1. cubic LaRu4P12 [Im-3]: HSE06 net magnetic moment μ 0.0 μ_B/atom